r2SCAN ΔSCF predicts that a complex of a substitutional gallium atom and nickel in an interstitial position in Si (charge -1, atom: Si with 3 Si at 2.34 Å and 1 Ga at 2.39 Å, 2.4 Å from the defect) (remark: such values missed their lab check; one k-point can split like atoms by about 0.3 eV; the frozen core may make Si's shifts 10 to 20% too large) has a Si 2p BE shift vs. pristine crystal of -0.72 eV, an initial-state component of the silicon 2p XPS chemical shift, referenced to the defect-free host of -0.66 eV and a core-hole screening component of the silicon 2p XPS chemical shift vs. the defect-free crystal of -0.06 eV.
PBEsol on HSE06 geometries predicts that a complex of silicon-site aluminum and silicon-site gallium in α-quartz SiO₂ (charge -1, spin 1/2, about C1 symmetry, nucleus: O with 1 Si at 1.58 Å and 1 Al at 1.71 Å, 2.71 Å from the atom with the most spin) has an isotropic hyperfine parameter a for ¹⁷O of -6.98 MHz, an A_dip(¹⁷O) (A∥ = A_iso + 2A_dip) of -14.7 MHz, a C_Q(¹⁷O) of -2.79 MHz and a Voronoi atomic spin population ρ of 0.092 electrons.
DFT-r2SCAN predicts that HfSi₂ (space group Cmcm) (C49, cell axes c < a < b, [001] tensile loading with transverse stresses relaxed to zero) (remark: past the first instability in r2SCAN) has a shortest interatomic distance d(Si–Si) at the highest stress for pairs that were neighbours before straining of 2.7 angstrom, a length of the longest original Si–Si bond at the stress maximum of 2.86 angstrom, a shortest interatomic distance d(Hf–Si) at the highest stress for pairs that were neighbours before straining of 2.75 angstrom and a largest separation of initially neighbouring hafnium and silicon atoms at the highest stress reached of 3.00 angstrom.
HISS gives a Si vacancy near the interface of pseudomorphic Si0.5Ge0.5 on Si(001) (3.4 Å into the Si from interface 1) (remark: one site in one model; shallow levels aren't counted; the defect moves or rebonds away from this site) a stable charge state q at E_F = E_V (Si₀.₅Ge₀.₅) of 0.00 e and a stable charge state at the CBM of Si₀.₅Ge₀.₅ of -2 e.
DFT-r2SCAN predicts that an extra Li atom in amorphous TaB2 (relaxed from the largest voids, mean over sites) (remark: a learned potential made the glass) has a Bader charge of Li at its equilibrium site of 0.82 e, a Bader volume of Li at rest of 2.5 Å^3, a local magnetic moment of Li in the relaxed position of 0 μB and a minimum interatomic distance to Li at its resting site of 2.02 angstrom.
transition-state theory on r2SCAN+rVV10 gives the reaction Zn-O + H2 → Zn-H + H-O of one molecule with one Zn-O bond in InGaZnO₄ (amorphous) (attack at Zn in 5-fold O coordination, breaking a typical 2.05 Å bond to O, which has 2 In and 2 Zn nearest neighbors and bond angles of 94°, 101° and 118° with that bond) (remark: not checked against measurements; a learned potential made the glass; reducing the cations instead may be far more favourable; rough, as the saddle's unstable mode wasn't resolved; no tunnelling or back reaction) a lg A at 25 °C (prefactor A in s⁻¹, incl. ZPVE contribution) of 12.9, a lg A at 400 °C (prefactor A in s⁻¹, incl. ZPVE contribution) of 12.8 and a lg A at 900 °C (prefactor A in s⁻¹, incl. ZPVE contribution) of 12.7.
HSE06 on r2SCAN geometries predicts that a Ga atom (bonded to 4 O; 3.78 Å from the defect) at an O vacancy holding two H (charge 0; as two H on metals; the missing O was bonded to 2 Ga and 1 Zn; nearest metals Ga at 1.8 Å, Ga at 2.1 Å, Zn at 2.1 Å, Ga at 3.5 Å and Zn at 3.7 Å) in Ga-Zn-O in the amorphous phase (Ga:Zn at. ratio 1:1) (remark: such values missed their lab check; a learned potential made the glass) has a C_Q(⁷¹Ga) of -21.6 MHz.
DFT-HSE06 gives a complex of oxygen-site fluorine and lanthanum-site hafnium in hexagonal La₂O₃ (space group P3̄m1) (ground-state configuration in each charge state) (remark: the supercell may bias an open shell's anisotropy; unreliable, as a carrier is only weakly bound; not checked against measurements) a dE_f/dε_∥ ((001) biaxial strain, tension positive, charge state +1, E_F = E_VBM) of 40 meV/%, a strain sensitivity of the defect formation energy under [100] uniaxial tensile stress, signed minimum over orientations (q = +1, Fermi level at VBM) of -47 meV/% and a max. dE_f/dε over orientations (uniaxial stress ∥ [100], tensile ε > 0, q = +1, E_F = E_VBM) of 42 meV/%.
DFT-r2SCAN predicts that a complex of gallium-site silicon and fluorine in an interstitial position in GaN (charge 0, Cs symmetry, atom: the defect's F, with 1 Si, 2 Ga and 6 N as neighbours) (remark: further local modes may be missing) has an Einstein wavenumber ν̃_E in the stiffest direction with the remaining atoms held fixed of 515 1/cm, an Einstein wavenumber along the intermediate principal axis (all other atoms fixed) of 485 1/cm and a single-atom vibrational frequency in the softest direction with all other atoms frozen of 440 1/cm.
DFT-HSE06 predicts that a regular Si-N bond near the interface of Si3N4 on the polar faces of Al0.25Ga0.75N (1.1 Å into the amorphous Si3N4 from interface 2, the N face, (000-1), of Al0.25Ga0.75N against Si3N4, total charge 0, reaction: among the atoms of Si-N + a free H atom, a step that forms N-H) (remark: one path at one site in one model; a more direct path may be much lower; an end point may not be fully relaxed; the start is hardly a minimum; the climb out of an intermediate well exceeds this barrier; more than one step, with one saddle converged; not checked against measurements) has an E_a,fwd of 0.00 eV.
RPBE//r2SCAN+rVV10 predicts that the reaction Al(CH3)3(g) → Al(CH3)2* + CH3* (dissociative adsorption) at two neighbouring top atoms (bare C and bare C) on otherwise H-covered 4H-SiC(0001̄) (0.98 nm² surface cell) (remark: not checked against measurements; its electronic state is in doubt) has a precursor-state adsorption energy before reaction (negative = bound) of -0.03 eV.
r2SCAN on r2SCAN+rVV10 geometries gives a Cl atom (bonded to Ta, and to Ti of the surface) of intact adsorbed TaCl5 on TiN(111) with a mixed O/OH termination (O:OH = 2:1) filling all sites of the next N layer (surface coverage 1.08 nm⁻²) (remark: an idealized termination; a bond of the surface opens) a Cl Bader charge (ground state) of -0.59 e, a Bader atomic charge q(Cl) in the core-hole final state, hole charge counted of 0.01 e and a ΔN_Bader of the adsorbate (core-hole state minus ground state, overestimates charge transfer) of 0.77.
PBEsol on HSE06 geometries gives Mn on Hf's site in HfZrO4 (space group Pc) (polar orthorhombic phase, Hf and Zr in alternate (001) planes, charge -1, spin 2, about C1 symmetry, nucleus: O with 1 Mn at 1.93 Å, 1 Hf at 2.14 Å and 1 Zr at 2.19 Å, 1.93 Å from the atom with the most spin) an isotropic hyperfine parameter a for ¹⁷O of 0.20 MHz, an A_dip(¹⁷O) (A∥ = A_iso + 2A_dip) of 2.10 MHz, a C_Q(¹⁷O) of -3.36 MHz and a Voronoi atomic spin population ρ of 0.040 electrons.
HSE06 on r2SCAN geometries gives a single Ni impurity atom in glassy SiOₓ with x = 1.5 (charge state -1, E_F at midgap, averaged over the lowest-energy site of each cell) (remark: not checked against measurements; the glass is a bond-switching model) a solution energy relative to a free Ni atom of -0.76 eV.
optB88-vdW//rev-vdW-DF2 predicts that CH₃F* → CH₃* + F* on Si-terminated HfSi(210) (b < c < a) (remark: not checked against measurements) has a reaction energy E_rxn, non-interacting separate adsorbates of -1.77 eV.
PBEsol on r2SCAN+rVV10 geometries gives rock-salt MgO with 1 Ge on Mg sites and 1 Mg vacancy in a 16-formula-unit supercell (stress-free I4/mmm structure, most stable ordering found, pseudocubic frame with a ≤ b ≤ c) (remark: not checked against measurements) an average Born effective charge of Mg along the a axis of 1.97 e, a mean magnesium dynamical effective charge along the b axis of 1.97 e, an average c-axis Born charge of magnesium of 1.98 e, an average Born effective charge of Ge along the a axis of 3.81 e, a mean germanium dynamical effective charge along the b axis of 3.81 e and an average c-axis Born charge of germanium of 3.20 e.
optB88-vdW//rev-vdW-DF2 predicts that CoCp(CO)2 adsorbed on Si-terminated CoSi2(111) precovered with 8.1 Cl per nm² (1.49 nm² cell) (remark: the same calculation in rev-vdW-DF2 missed its lab check on clean surfaces; the surface itself rearranges) has an adsorbate binding energy (negative = attractive) of -0.64 eV.
r2SCAN+rVV10 gives Al,P co-doped antipolar orthorhombic Pbca Hf₀.₅Zr₀.₅O₂ with 3.12% Al and 3.12% P on the cation sites (relaxed lattice parameters and positions (zero stress), one Hf₁₅Zr₁₅AlPO₆₄ SQS, no configurational averaging) a volume per cation site of 33.21 Å^3.
PBEsol on HSE06 geometries gives a complex of aluminum-site silicon and aluminum-site zirconium in α-Al₂O₃ (space group R3̄c) (charge -1, spin 1/2, about C1 symmetry, nucleus: Al with 6 O at 1.71 to 2.15 Å, 3.38 Å from the atom with the most spin) (remark: this charge is never the stable one) an aluminum-27 nuclear quadrupole coupling eQV_zz/h of -11.6 MHz and a Voronoi atomic spin population ρ of 0.006 electrons.
PBEsol on HSE06 geometries predicts that a C vacancy (charge 0; 3.8 Å into the 4H-SiC from the interface at the Si face (0001) of 4H-SiC; nearest its centre are Si at 1.8 Å, Si at 1.9 Å and Si at 1.9 Å) in a stack of SiO₂/4H-SiC (polar faces) (remark: atoms' shifts narrowly missed their lab check; one small model of the interface) has a defect-induced Si 2p BE shift in the initial-state approximation (one atom, 1.8 Å from the defect center) of 0.36 eV, an initial-state contribution to the defect-induced Si 2p binding-energy shift ΔE_B of an individual atom 1.9 Å from the defect center (algebraically lower of 2 distinct shifts at that distance) of -0.11 eV, a mean defect-induced chemical shift of the silicon 2p binding energy (initial state, 2 atoms, higher-valued of 2 environments at 1.9 Å from the defect centre) of 0.22 eV, a defect-induced C 1s BE shift in the initial-state approximation (one atom, 2.9 Å from the defect center) of 0.34 eV, a mean initial-state C 1s core-electron binding energy shift (ΔCEBE) induced by the defect on 2 atoms lying 3.0 Å from its centre of 0.40 eV and a change in C 1s binding energy on introducing the defect (initial-state model, 4-atom average for the lower-valued of 2 kinds of site 3.1 Å from the defect centre) of 0.06 eV.
RPBE on rescaled r2SCAN geometries gives a free-standing wire, 0.48 nm across and running along [110], of OsSi (space group Pm3̄m) (longitudinal transport at 300 K, one 6-atom Os₃Si₃ unit per period) (remark: not checked against measurements; partly reconstructed from the ideal cut) a ballistic conductance at -0.2 eV relative to the Fermi level of 1.19 G₀, a ballistic conductance at -0.1 eV relative to the Fermi level of 2.10 G₀, a ballistic conductance at +0.1 eV relative to the Fermi level of 1.47 G₀ and a ballistic conductance at +0.2 eV relative to the Fermi level of 2.87 G₀.
RPBE//rev-vdW-DF2 predicts that the reaction Ni(Me-amd)2(g) + 4 (CH3)2NNH2(g) → Ni(s) + 2 C2H2(g) + 12 HCN(g) + 17 H2(g) (Me-amd: N,N'-dimethylacetamidinate) (remark: this method missed its lab check, putting depositions too far uphill) has a ΔE_elec of reaction of 19.74 eV, a reaction free energy at 200 °C with each gas at 1 bar of -2.12 eV, a reaction free energy at 300 °C with each gas at 1 bar of -5.72 eV and a reaction free energy at 400 °C with each gas at 1 bar of -9.36 eV.
DD-r2SCAN gives a complex of arsenic-site sulfur and hydrogen in an interstitial position in GaAs (spin state with total moment 0 μB for defect charge +2 and 1 μB for defect charge +1, metastable form of the defect at charge +1) (remark: one charge is never the lowest (negative U); the pair isn't bound at some charges; from an extrapolated curve; such barriers missed their lab check, and real ones can be far lower) a classical electron-capture energy barrier from the crossing of the configuration-coordinate curves, initial charge +2 of 0.03 eV.
DFT-r2SCAN predicts that Zr segregant at the Ta-terminated Ir(111)/WC-type TaN(0001) coincidence interface (Γ = 1/1.02 atoms/nm², 16:13 interface supercell, twisted by 13.9°, TaN lattice strained 2.7% and 2.7%) (remark: this method missed its lab check; an idealized interface, with no sites tried inside the TaN; the host has moments that may be an artifact; the conductor would break within itself first) has a Rice-Wang ΔW_sep per solute, solute retained on the cleaved TaN surface (< 0 embrittling) of 1.90 eV and a solute effect on work of separation, ΔW_sep per unit area, solute on the TaN cleavage surface of 0.30 J/m2.
HSE06//r2SCAN+rVV10 predicts that the reaction HCl(g) → Cl(surface) + 1/2 H2(g) on initially clean In₀.₅Ga₀.₅As(110) after adsorption of 8.2 Cl atoms per nm² (1.46 nm² surface cell) (remark: r2SCAN+rVV10 missed its lab check on metals; a rebuilt layer, which a real surface needn't reach; the alloy is an ordered stand-in) has a coverage-averaged reaction energy, 0 → this coverage of -0.59 eV.
BEEF-vdW + harmonic transition-state theory on rescaled rev-vdW-DF2 geometries and vibrations predicts that inward hopping of O atoms at the stepped (211) facet of Ir (weakest-bound of 11 O adatoms per supercell (15.1 atoms/nm²), from its preferred subsurface site in the top 2.15 Å to its preferred site 2.15 to 4.3 Å below the surface, others still adsorbed) (remark: not checked against measurements) has a base-10 logarithm of the rate constant in s⁻¹ at 200 °C of -25.9, a base-10 logarithm of the rate constant in s⁻¹ at 300 °C of -19.1 and a base-10 logarithm of the rate constant in s⁻¹ at 400 °C of -14.2.
optB86b-vdW on r2SCAN geometries predicts that nickel-site yttrium in NiSi₂ (space group Fm3̄m) (remark: not checked against measurements) has a solution energy of Y relative to bulk Y and bulk Ni of 4.14 eV.
LAK on r2SCAN geometries predicts that ZnO (P63mc) with Re on 2.78% of the Zn sites (1.2×10²¹ cm⁻³) (periodic array of neutral dopants, at the undoped r2SCAN lattice, site symmetry 1, no spin-orbit coupling) (remark: not checked against measurements; another form is close in energy, and other methods may prefer it) has a calculated second-lowest majority-spin in-gap impurity band, mean energy above the VBM of 1.04 eV, a calculated bottom of the second majority-spin impurity band from the bottom of the gap, above the valence-band edge of 0.66 eV, a calculated top of the second-lowest in-gap impurity band (majority spin) vs. VBM of 1.19 eV, an occupation of the second-lowest majority-spin in-gap impurity band of 100 %, a Re projection of the second majority-spin impurity band up from the bottom of the gap of 52 % and a contribution of the neighbors of Re to the second-lowest majority-spin impurity band in the gap of 23 %.
PBEsol ΔSCF on HSE06 geometries gives a Hf atom (bonded to 6 O at 2.04 to 2.31 Å; 2.0 Å from the defect's centre; 3.9 Å into the monoclinic HfO2 from the interface) at an O vacancy (charge -2; 2.5 Å into the monoclinic HfO2 from the interface) in a stack of monoclinic HfO₂(001) film on an amorphous SiO₂ substrate (remark: atoms' shifts narrowly missed their lab check; one small model of the interface; the frozen core made Hf's shifts 21% too large in test molecules) a Hf 4f core-electron binding energy (CEBE) minus its mean inside the monoclinic HfO₂ without the defect of -2.00 eV, an initial-state contribution to the Hf 4f core-level shift relative to the average line inside defect-free monoclinic HfO₂ of -1.34 eV and a final-state component of the Hf 4f CLS vs. the mean line in the interior of pristine m-HfO₂ of -0.66 eV.
r2SCAN+rVV10 predicts that the reaction H2O(g) → O(surface) + H2(g) on O/Si₀.₅Ge₀.₅(100)-p(2×2) (buckled dimers) at 13.1 O nm⁻², from the clean surface (1.23 nm² surface cell) (remark: this method missed its lab check on metals; a rebuilt layer, which a real surface needn't reach; one random arrangement of the alloy) has a coverage-averaged reaction energy, 0 → this coverage of -1.72 eV.
DFT-r2SCAN gives an O atom (bonded to 2 In and 2 Zn; 3.07 Å from the defect) at an O vacancy holding two H (charge +2; as one H on metal and a hydroxyl; the missing O was bonded to 3 In and 1 Zn; nearest metals Zn at 1.8 Å, In at 2.2 Å, In at 2.3 Å, In at 2.8 Å and In at 3.0 Å) in In-Zn-O in the amorphous phase (In:Zn at. ratio 1:1) (remark: not checked against measurements; a learned potential made the glass; without the cell's charged background, about 0.2 eV higher per unit of positive charge; with the core hole its sign may differ) an O 1s XPS binding energy shift (initial-state approximation) referenced to the mean of all O sites in the defect-free film of 0.28 eV and a change in the atom's initial-state O 1s binding energy on introducing the defect of -0.01 eV.
ωB97M-V/SMD//B3LYP-D4 gives W–O bond cleavage in WO₂(OH)-OWO₂OH (a cluster model of WO₃) by H₂O₂ in aqueous solution with the reagent's O–O bond left intact (pathway with the entering group first bound to the metal, at 1 M etchant with 3 more explicit waters) (remark: this method missed its lab check; the change with temperature is unreliable; the metal has fewer neighbors than in many solids, so may react far more easily than its film; the metal may hold too few waters; ωB97M-V's barriers on metals are below measured ones; forms with a further bridge, which can be much lower, were left out) a ΔG‡ at 80 °C (maximum rise in G from the reactants or any prior minimum) of 59.6 kJ mol⁻¹ and a base-10 logarithm of the per-bond Eyring rate in s⁻¹ at 80 °C and an etchant concentration of 1 mol L⁻¹ of 4.0.